At the r2SCAN+rVV10 level, the wurtzite-type ZnO (11−20)/W (110) interface (remark: this method failed a lab check: a work of adhesion's change between two substrates) shows a work of interfacial separation per unit area of 2.48 J m-2, a metal–substrate work of adhesion Wa (not exceeding 2σ_metal) of 2.48 J m-2 and a contact angle (CA) of 112 deg.
According to r2SCAN+rVV10, the HfC (100) [Fm-3m]/AgCd2GaS4 (010) [Pmn2_1] interface (remark: this method failed a lab check: work of separation) has an interface separation energy of 0.897 J m-2.
According to r2SCAN+rVV10 with HSE06 band edges, a ZnWO4 (110) [P2/c]/BaZnF4 (010) [Cmc2_1] heterostructure, lattice match 2 has a valence-band offset (ZnWO4 minus BaZnF4) of 1.29 eV and a conduction-band offset (ZnWO4 minus BaZnF4) of -1.53 eV.
At the r2SCAN+rVV10 level, Fm-3m Al(100) on Fm-3m NdN(100) shows a shortest film–substrate distance of 1.86 Å and an interface dipole of 1.56 eV.
At the r2SCAN+rVV10 level, the Sr3Ti2O7 (001) [I4/mmm]/SrTiO3 (100) [Pm-3m] interface, lattice match 2 shows an interface separation energy of 1.14 J m-2, a shortest film–substrate distance of 1.86 Å and an interface dipole of -2.54 eV.
According to r2SCAN+rVV10 with HSE06 band edges, P-3m1 Ag2F(10-10) on F-43m AlAs(110) (remark: this method failed a lab check: a barrier's change between two metals on one substrate) has an electron Schottky barrier of 1.45 eV and a hole Schottky barrier of 0.530 eV.
At the r2SCAN+rVV10 level, the PtCoO2 (0001) [R-3m]/LaTe (100) [Fm-3m] interface shows an interface separation energy of 4.12 J m-2, a shortest film–substrate distance of 2.22 Å and a work function of PtCoO2 minus that of LaTe of 5.07 eV.
According to r2SCAN+rVV10 with HSE06 band edges, a BaCu2Se2 (001) [Pnma]/BaTiO3 (100) [P4mm] heterostructure, lattice match 2 has a valence-band offset (BaCu2Se2 minus BaTiO3) of 3.07 eV and a conduction-band offset (BaCu2Se2 minus BaTiO3) of 1.47 eV.
According to r2SCAN+rVV10, the SrTl (100) [Pm-3m]/GeTe (11-20) [R3m] interface (remark: this method failed a lab check: work of separation) has an interface separation energy of 1.69 J m-2.
At the HSE06 with r2SCAN's spin-orbit shift level, CaI2/GaS bilayer shows a calculated band gap Eg of GaS of 3.30 eV and a calculated band gap Eg of CaI2 of 4.65 eV.
At the r2SCAN+rVV10 level, P-3m1 CaMg2Sb2(0001) on Pm-3m BaSnO3(110) shows an interface separation energy of 1.21 J m-2, a shortest film–substrate distance of 1.90 Å and an interface dipole of -0.938 eV.
At the r2SCAN+rVV10 with HSE06 band edges level, F-43m ZnS(110) on Pnnm OsAs2(001), fit 2 shows a valence-band offset (ZnS minus OsAs2) of -1.15 eV and a conduction-band offset (ZnS minus OsAs2) of 0.996 eV.
According to r2SCAN+rVV10, the GeS (100) [Pnma]/Mg2SiO4 (100) [Pnma] interface has an interface separation energy of 0.500 J m-2, a shortest film–substrate distance of 2.30 Å and an interface dipole of 0.451 eV.
At the r2SCAN+rVV10 with HSE06 band edges level, I4/mcm CuAl2(110) on P-4m2 InGaAs2(100) [zincblende (110)] (remark: this method failed a lab check: a barrier's change between two metals on one substrate) shows an electron Schottky barrier of 0.298 eV and a hole Schottky barrier of 0.261 eV.
At the r2SCAN+rVV10 level, the Pt2Ge (10-11) [P-62m]/CoSi2 (111) [Fm-3m] interface shows an interface separation energy of 3.10 J m-2, a shortest film–substrate distance of 2.33 Å and a work function of Pt2Ge minus that of CoSi2 of -0.145 eV.
At the r2SCAN+rVV10 level, P-62m TaN(10-10) on P-3m1 Ba5Nb4O15(0001) (remark: this method failed a lab check: work of separation) shows an interface separation energy of 2.92 J m-2.
According to r2SCAN+rVV10, the AgGaS2 (101) [I-42d]/BeTe (110) [F-43m] interface has an interface separation energy of 0.444 J m-2, a shortest film–substrate distance of 2.03 Å and an interface dipole of 0.246 eV.
At the r²SCAN level, the (10-1) surface of Y2ZrN3 in C2/m shows a work function Φ of 1.65 eV.
At the r2SCAN+rVV10 with HSE06 band edges level, ML GeS supported on Au (111) (remark: this method failed a lab check: a barrier's change between two contacts, against spectra) shows an electron Schottky barrier of 1.29 eV and a hole Schottky barrier of 1.11 eV.
According to HSE06 with r2SCAN's spin-orbit shift, GaGeTe/WSeTe bilayer has a calculated band gap Eg of WSeTe of 1.49 eV and a calculated band gap Eg of GaGeTe of 1.58 eV.
At the r2SCAN+rVV10 with HSE06 band edges level, the rutile-type ZnF2 (110)/W (110) interface shows an electron Schottky barrier of 1.70 eV.
According to r2SCAN+rVV10, the Nb3Ge (100) [Pm-3n]/Cu (100) [Fm-3m] interface has an interface separation energy of 3.57 J m-2, a shortest film–substrate distance of 2.53 Å and a work function of Nb3Ge minus that of Cu of -0.569 eV.
According to r2SCAN+rVV10 with HSE06 band edges, the Nb3Te (110) [Pm-3n]/SrAl4O7 (001) [C2/c] interface (remark: this method failed a lab check: a barrier's change between two metals on one substrate) has an electron Schottky barrier of 1.34 eV and a hole Schottky barrier of 4.25 eV.
According to r2SCAN+rVV10, bilayer HfZrSe4 has a normal traction–separation stiffness of 58.8 GPa/nm, an interfacial shear stiffness of 17.2 GPa/nm and a van der Waals gap (nucleus to nucleus) of 3.08 Å.
According to r2SCAN+rVV10, the CuSe2 (101) [Pnnm]/TiC (100) [Fm-3m] interface has an interface separation energy of 0.936 J m-2, a shortest film–substrate distance of 1.94 Å and a work function of CuSe2 minus that of TiC of 0.534 eV.
According to r2SCAN+rVV10 with HSE06 band edges, a Bi2TeO6 (010) [Cmce]/ZnO (11-20) [P6_3mc] heterostructure has a valence-band offset (Bi2TeO6 minus ZnO) of -0.289 eV and a conduction-band offset (Bi2TeO6 minus ZnO) of 0.156 eV.
According to r2SCAN with hybrid band edges, the amorphous Sc0.6Si0.4O1.46N0.16/GaN interface (remark: a learned potential made the glass) has a valence band discontinuity (barrier for holes from GaN into Sc0.6Si0.4O1.46N0.16) of 0.577 eV.
According to r2SCAN+rVV10 with HSE06 band edges, an AlInAs2 (112) [P-4m2] [zincblende (110)]/KI (100) [Fm-3m] heterostructure, lattice match 2 has a valence-band offset (AlInAs2 minus KI) of 1.26 eV and a conduction-band offset (AlInAs2 minus KI) of -2.05 eV.
According to r2SCAN+rVV10, the Pd (100) [Fm-3m]/BaTiO3 (100) [P4mm] interface (remark: this method failed a lab check: work of separation) has an interface separation energy of 1.90 J m-2.
According to HSE06 + SOC, the Ge/Al0.1875Ga0.8125As0.75Sb0.25 heterojunction, (110) orientation, at the in-plane lattice constant of GaAs (remark: this method failed a lab check: barrier for electrons) has a conduction-band offset (Al0.1875Ga0.8125As0.75Sb0.25 minus Ge) of 0.196 eV.
According to r2SCAN+rVV10, the Al (111) [Fm-3m]/YB12 (100) [Fm-3m] interface, lattice match 3 has an interface separation energy of 2.49 J m-2, a shortest film–substrate distance of 2.14 Å and a work function of Al minus that of YB12 of -1.08 eV.
According to r2SCAN+rVV10, the Ge2Sb2Te5 (0001) [P-3m1]/Si (111) [Fd-3m] interface has a shortest film–substrate distance of 2.65 Å.